At the DFT-r2SCAN level, monoclinic C₇Re₂W₅ in No. 5 shows a mass density of 15.90 g/cc, a decomposition energy (negative if stable) of 28 meV per atom, an atomisation energy per atom of 7.85 eV per atom and a N(EF) of 0.18 per eV per atom.